When B on Si's site next to C on Si's site in β-Si3N4 (space group P63/m) (net spin 1 μB at charge 0 and 0 μB at charge -1, in a metastable form at charge 0) is calculated with r2SCAN (remark: the pair isn't bound at some charges; such values missed their lab check), the effective vibrational quantum ħΩ at charge 0 along the generalized coordinate Q between charge states 0 and -1 is 46 meV, the E$_{rel}$ (q = -1, from the q = 0 geometry) is 0.64 eV, the Huang-Rhys parameter for charge state -1, from the relaxed geometry of charge state 0 is 7.7, the effective vibrational quantum ħΩ at charge -1 along the generalized coordinate Q between charge states 0 and -1 is 70 meV and the emission FWHM at 0 K for electron capture in charge state 0 is 0.62 eV.
We ran rev-vdW-DF2 on SiH4 adsorbed on Co/Si-terminated CoSi(100) precovered with 3.2 Me-amd per nm² (1.56 nm² cell, Me-amd: N,N'-dimethylacetamidinate) (remark: it may split as it lands; the layer has a lower arrangement that the search missed) and found that its shortest Si–Co bond length between adsorbate and surface is 2.28 Å, its shortest H–Co bond length between adsorbate and surface is 1.50 Å and its longest intra-adsorbate Si-H bond length is 1.85 Å.
We ran r2SCAN+rVV10 on P42/nmc tetragonal Hf$_{0.75}$Zr$_{0.25}$O$_2$, Gd on 6.25% of cation sites, compensating O vacancies on 1.56% of O sites (cell and ions relaxed to zero stress, single Hf$_{23}$Zr$_7$Gd$_2$O$_{63}$ SQS cell) (remark: not checked against measurements) and found that its ε$_∞$ (mean) is 4.81.
We ran r2SCAN on a complex of a Fe interstitial and substitutional In in diamond cubic Si (space group Fd$\bar{3}$m, no. 227) (spin-polarized, total moment 4 μB at charge state +1 and 3 μB at charge state 0) (remark: one charge would lose its carrier to a band; this method missed its lab check) and found that its (1+/0) CTL above the VBM is -0.07 eV and its (1+/0) CTL below the CBM is 0.85 eV.
When monoclinic (P21/c) ZrO$_2$ with Y on 3.12% and Gd on 3.12% of cation sites and compensating vacancies on 1.56% of O sites (cell and ions relaxed to zero stress, single Zr$_{30}$YGdO$_{63}$ SQS cell) is calculated with PBEsol (remark: not checked against measurements; 4f levels left out), the calculated E$_{gap}$ (counting any defect levels) is 3.62 eV.
We ran r2SCAN on Na migration by the vacancy mechanism in Ti3SiC2 (space group P63/mmc) (on Si's site, paired with a vacancy of Si) and found that its Q$_{Bader}$(Na), lowest-energy state is 0.69 e, its Na magnetic moment in the lowest-energy configuration is 0.1 Bohr magnetons, its relaxation volume Ω$_{rel}$ of the lowest-energy state is 7.8 Å3, its closest Na-Ti contact in the lowest-energy structure is 2.78 Å, its closest Na-Si contact in the lowest-energy structure is 3.01 Å and its closest Na-C contact in the lowest-energy structure is 3.60 Å.
When a Ta atom occupying an Al lattice site in corundum (Al$_2$O$_3$) (charge +1, spin 1/2, about C1 symmetry, nucleus: Al with 6 O at 1.82 to 2.01 Å, 2.87 Å from the atom with the most spin) is calculated with HSE06 (remark: the isotropic part lacks core polarization), the isotropic hyperfine parameter a for ²⁷Al is 14.8 MHz and the ²⁷Al dipolar hyperfine coupling b (A$_∥$ = a$_{iso}$ + 2b) is 0.64 MHz.
We ran DD-PBE0 on HSE06 geometries on Ge on Zr's site next to Mg on Zr's site in monoclinic ZrO2 (space group P21/c) (charge -1, spin 1/2, about C1 symmetry, nucleus: Mg with 6 O at 2.07 to 2.32 Å, part of the defect, 2.91 Å from the atom with the most spin) (remark: this charge is never the stable one) and found that its ²⁵Mg quadrupolar coupling constant C$_Q$ is 8.37 MHz and its ∫(ρ↑ − ρ↓) dV over the atom's Voronoi cell is 0.002 electrons.
We ran r2SCAN+rVV10 on the etch step (*O)3SiF + HF(g) → (*O)2SiF2 + *OH (HF breaking the Si-O back bond, with a neighbouring group of the surface as the proton's relay) on α-quartz SiO$_2$(10$\bar{1}$0) at 7.6 vicinal silanol groups/nm² (1.31 nm² surface cell) (remark: charges from the smooth valence density) and found that its transition-state Bader charge q of the reacting silicon atom is 3.27 e and its transition-state Bader charge q of the reacting fluorine atom is -0.84 e.
We ran PBEsol on a complex of the Co vacancy and a Cr interstitial in CoSi$_2$ (space group Fm$\bar{3}$m, no. 225) (in a hole beside the vacant site) (remark: not checked against measurements; it's magnetic in only some functionals) and found that its ΔE$_f$ relative to substitutional Cr on the Co sublattice is -1.00 eV, its formation energy above that of the most favorable Cr site, at the Co-rich extreme where the formation energy of a native defect falls to zero is 1.25 eV, its formation energy above that of the most favorable Cr site, at the Si-rich extreme where the formation energy of a native defect falls to zero is 0.40 eV and its ΔE$_f$ relative to the most stable Cr site (midpoint chemical potentials) is 0.82 eV.
When AlN (space group F$\bar{4}$3m, no. 216) is calculated with PBEsol, the length of lattice vector a is 4.379 Å. When it is measured, a = 4.38 Å (zincblende, 298 K).
We ran PBEsol on Sn segregant at the Ti-terminated Rh(111)/TiN(111) coincidence interface (1 solute per 1.00 nm², 16:13 surface unit cell match, twist angle 13.9°, TiN strain -0.4% and -0.4%) (remark: not checked against measurements; an idealized interface, with no sites tried inside the TiN) and found that its lowest segregation energy, referenced to a substitutional site in bulk Rh (negative values favour segregation) is -0.22 eV.
We ran TASK on r2SCAN geometries on AlSb:S (F-43m, N_S = 5.4×10²⁰ cm⁻³, 3.12% of Sb sites) (neutral dopants in a periodic supercell, lattice constants fixed at the undoped r2SCAN+rVV10 values, without SOC) (remark: not checked against measurements; its carriers are neither clearly free nor bound; the conduction band edge is ill-defined) and found that its ΔE of the lowest split CBM level (doped minus undoped) is -0.166 eV, its spectral weight of the lowest level of the split conduction band edge is 46 %, its E(2nd-lowest split CBM level, doped) − E$_{CBM}$(undoped) is 0.039 eV and its fraction of conduction-band-edge spectral weight in the second lowest of the split levels is 47 %.
We ran rev-vdW-DF2 on *SiHF → *SiH + *F over Ir(100) (remark: not checked against measurements) and found that its reaction energy at infinite separation of the adsorbed species is 0.20 eV.
We ran r2SCAN on a complex of the In vacancy and a Si atom occupying an In lattice site in zincblende InP (lowest-energy configuration for each charge state) and found that its relaxation volume in charge state -1 with the Fermi level at the valence band maximum is -34.4 Å3, its relaxation volume ΔV$_{rel}$ of the -1 charge state, Fermi energy at the conduction band edge is -48.1 Å3, its lowest (most negative or least positive) strain derivative of the formation energy among defect orientations, (001) biaxial tension, charge state -1, Fermi level at the valence band maximum is 107 meV/%, its maximum dE_f/dε over defect orientations for biaxial tensile strain in the (001) plane, q = -1, E$_F$ at the VBM is 152 meV/%, its strain derivative of the defect formation energy for uniaxial stress along [110] (tensile strain positive), charge state -1, E$_F$ at the VBM, minimum over defect orientations is 27 meV/% and its upper limit over orientations of the formation energy vs. tensile strain slope, uniaxial stress along [110], charge -1, Fermi energy at the valence band edge is 94 meV/%.
We ran r2SCAN on r2SCAN+rVV10 geometries on an O atom (in C2H3O2; bonded to C, and to Ti of the surface) of the adsorbed product of the step OH* + AcOH → OAc* + H2O on hydroxylated anatase TiO2(001), with 4.7 terminal OH per nm² (coverage 0.78 per nm²) (remark: the real surface's full reconstruction is left out; the product may have lower forms) and found that its Bader charge on O in the ground state is -1.20 e, its Bader charge of O with the core hole (hole charge included) is -0.72 e and its Bader electrons gained by the adsorbate upon core-hole creation (overestimates the charge transfer) is 0.29.
We ran G0W0@ωB97X-D3(BJ)//ωB97X-D3(BJ) on gaseous AlCl2(OEt) (name: dichloro(ethoxo)aluminium) (remark: not checked against measurements) and found that its E$_B$ of occupied level 8 (numbered from the HOMO, degenerate levels grouped) is 15.2 eV, its E$_B$ of occupied level 9 (numbered from the HOMO, degenerate levels grouped) is 16.4 eV, its E$_B$ of occupied level 10 (numbered from the HOMO, degenerate levels grouped) is 17.0 eV, its E$_B$ of occupied level 11 (numbered from the HOMO, degenerate levels grouped) is 20.9 eV, its E$_B$ of occupied level 12 (numbered from the HOMO, degenerate levels grouped) is 24.4 eV and its E$_B$ of occupied level 13 (numbered from the HOMO, degenerate levels grouped) is 25.3 eV.
When the H$_3$PO$_4$-aided attack of water that breaks the Ge–Ge bond of the Ge cluster model Ge(OH)$_3$-GeH$_3$ in the aqueous phase (explicit solvation by 3 further H2O, 1 mol dm⁻³ etchant, by an associative mechanism) is calculated with LC-ωPBE-D3(BJ)/SMD//B3LYP-D4 (remark: this method missed its lab check), the complexation free energy at 25 °C (reactant complex minus separated reactants) is 22.7 kJ mol⁻¹, the G$_{rel}$ of the 1st intermediate (adduct, T = 25 °C, referenced to separated reactants) is 52.2 kJ mol⁻¹, the G(TS2) − G(separated reactants) for the Ge–O bond-forming and H-transfer step at 25 °C is 104.8 kJ mol⁻¹, the Gibbs free energy of the second intermediate (adduct) relative to the separated reactants at 25 °C is 103.3 kJ mol⁻¹, the ΔG(TS3, Ge–O cleavage) vs. separated reactants at 25 °C is 127.5 kJ mol⁻¹ and the Gibbs free energy of the third intermediate (adduct) relative to the separated reactants at 25 °C is 55.7 kJ mol⁻¹.
When a 6-layer stack of WSe2 in AbA CaC AbA BcB AbA BcB stacking (sites lettered from the bottom, anions in capitals) is calculated with r2SCAN+rVV10 (remark: not checked against measurements), the fraction of the VBM probability density in layer 6 from the bottom is 5 %, the CBM at 0.56 of Γ→K vs. vacuum (top surface) is -3.872 eV, the CBM weight on layer 1 from the bottom is 10 %, the CBM weight on layer 2 from the bottom is 33 %, the CBM weight on layer 3 from the bottom is 29 % and the CBM weight on layer 4 from the bottom is 16 %.
When a free-standing (112) slab, 1.13 nm thick, of NbAs (space group I4$_1$md, no. 109) (asymmetric slab of 10 atomic layers, ordered Cl adlayer of 3.2 atoms/nm² on the Nb-terminated top surface, T = 300 K, transport along [11$\bar{1}$]) is calculated with PBEsol on rescaled r2SCAN geometries (remark: not checked against measurements; functionals differ widely on its moments), the Sharvin conductance per width G$_{Sh}$/W at a Fermi-level offset of -0.2 eV is 1.83 G₀/nm, the Sharvin conductance per width G$_{Sh}$/W at a Fermi-level offset of -0.1 eV is 2.77 G₀/nm, the Sharvin conductance per width G$_{Sh}$/W at a Fermi-level offset of +0.1 eV is 2.79 G₀/nm and the Sharvin conductance per width G$_{Sh}$/W at a Fermi-level offset of +0.2 eV is 2.99 G₀/nm.
When an MFM capacitor at 0 V (ferroelectric: tetragonal P4mm PbZr$_{0.5}$Ti$_{0.5}$O$_3$ (001), both electrodes: Rh (001)) (16 cation planes thick, ending in (Zr,Ti)O2 below and PbO above, ordered alloy, fcc Rh strained to fit the film, single domain, polarized toward the top interface) is calculated with r2SCAN+rVV10 (remark: not checked against measurements; the electrode is strained by up to 6.0%), the out-of-plane electric field E$_z$ inside the film (negative if antiparallel to P) is -0.8 MV/cm.
We ran r2SCAN on a Zn atom (bonded to 4 O; to 5 O without the defect; 2.06 Å from the defect) at an O vacancy (charge +2; the missing O was bonded to 2 Ga and 1 Zn; nearest metals Zn at 2.1 Å, Ga at 2.1 Å, Ga at 2.5 Å, Ga at 3.1 Å and Ga at 3.7 Å) in gallium zinc oxide (amorphous, 1 Ga per 1 Zn) (remark: such values missed their lab check; a learned potential made the glass; includes a lasting rearrangement of the glass) and found that its ⁶⁷Zn quadrupole coupling constant (C_Q) is 18.9 MHz and its asymmetry parameter of the nuclear quadrupole interaction is 0.68.
When the gas-phase dissociation Te(OH)(OtBu) → Te(OH) + OtBu is calculated with B2GP-PLYP-D3(BJ)//ωB97X-D3(BJ) (remark: not checked against measurements), the dissociation energy at 0 K is 2.51 eV.
When an O atom (bonded to 1 In and 2 Ga; 3.23 Å from the defect) (the lower in coupling of 2 such) at an O vacancy (charge 0; the missing O was bonded to 3 Ga; nearest metals Ga at 1.5 Å, Ga at 1.6 Å, Ga at 2.6 Å, In at 3.1 Å and Ga at 3.4 Å) in amorphous In-Ga oxide (In:Ga = 1:2) is calculated with HSE06 on r2SCAN geometries (remark: such values missed their lab check; a learned potential made the glass), the nuclear quadrupole coupling constant C_Q of ¹⁷O is 4.48 MHz.
When interstitial Ni in zinc-blende AlP (space group F-43m) (neutral, 1e20 defects/cm³) is calculated with PBEsol (partly with r2SCAN force constants) + T-matrix and Boltzmann transport (remark: the same calculation in r2SCAN missed its lab check), the LTC at 300 K with the defect modelled as massless and altering only the interatomic force constants is 66.4 W/mK.
When an Er atom occupying a Zr lattice site in Pb$_2$ZrTiO$_6$ (space group R3m, no. 160) is calculated with HSE06 (remark: this charge state isn't settled), the d$_{min}$(Er–O), q = +3 is 2.14 Å, the erbium displacement from the lattice site in the +3 charge state is 0.24 Å, the d$_{min}$(Er–O), q = -1 is 2.13 Å and the erbium displacement from the lattice site in the -1 charge state is 0.14 Å.
We ran HSE06 on a complex of a S atom occupying an O lattice site and an Al atom occupying a Hf lattice site in monoclinic HfO$_2$ (space group P2$_1$/c, no. 14) (charge 0, spin 1/2, on the O site with 3 Hf at a mean 2.08 Å, about C1 symmetry, nucleus: O with 3 Hf at 2.05 to 2.14 Å, 2.67 Å from the atom with the most spin) (remark: this charge is never the stable one) and found that its ¹⁷O principal hyperfine coupling constant (smallest in magnitude) is -2.32 MHz, its intermediate-magnitude principal value of the ¹⁷O hyperfine tensor is -2.46 MHz, its largest-magnitude principal value of the ¹⁷O hyperfine tensor is -23.6 MHz and its core correction A$_{1c}$ to the ¹⁷O Fermi-contact hyperfine coupling is 5.77 MHz.
We ran HISS on an As vacancy in the interfacial region between Al$_2$O$_3$ and the Ga-terminated GaAs(001) substrate (1.7 Å into GaAs from interface 1 (cation-terminated top (001) face of GaAs, in contact with Al$_2$O$_3$)) (remark: one site in one model; includes a wider rearrangement of the stack; the same calculation in HSE06 missed its lab check) and found that its ε(+3/+1) − E$_{VBM}$, GaAs is 0.16 eV and its ε(+1/-1) − E$_{VBM}$, GaAs is 1.19 eV.
We ran r2SCAN+rVV10 on rescaled r2SCAN geometries on the V_C–N complex in Ti$_2$AlC (space group P6$_3$/mmc, no. 194) (N coordinated by 6 Ti, vacancy formation energy included, N referenced to N$_2$ gas and removed C to elemental C) (remark: not checked against measurements) and found that its solution energy E$_{sol}$ excluding zero-point energy is -2.24 eV and its solution energy with zero-point vibrational energy (ZPVE) evaluated at the r2SCAN level is -2.22 eV.
We ran rev-vdW-DF2 on the reaction H2* → 2 H* on Al-terminated γ-TiAl(110) precovered with 13.9 N per nm² (1.37 nm² cell) (remark: this method missed its lab check on clean surfaces' barriers; the layer has a lower arrangement that the search missed; the surface itself rearranges; counts from the reactant's rearranged layer; the top may be too high, as its layer is in a higher form than the reactant's; may include a further rebuilding of the surface; a lower path may have been missed) and found that its E$_{TS}$ relative to the gas-phase reactant is 0.30 eV.
When SiH$_3$Cl* dissociation to SiH$_2$Cl* + H* on the (100) face of Ni-terminated δ-Ni$_2$Si, axes chosen so that b < a < c, carrying 13.4 Si per nm² (surface cell area 1.05 nm²) is calculated with optB88-vdW//rev-vdW-DF2 (remark: the same calculation in rev-vdW-DF2 missed its lab check on clean surfaces' barriers; the surface itself rearranges; it binds differently on the clean surface), the coverage-induced shift of the transition-state energy from its clean-surface value, both relative to the gas phase is 1.86 eV.
When the gas-phase oxidative addition IrCl(CO)3 + CH3CH2I → Ir(C2H5)ClI(CO)3 is calculated with PBE0-D3(BJ)//ωB97X-D3(BJ) (remark: the same calculation in ωB97M-V missed its lab check on transition metals' reaction enthalpies), the ΔH of reaction at 298 K is -48.6 kJ mol⁻¹.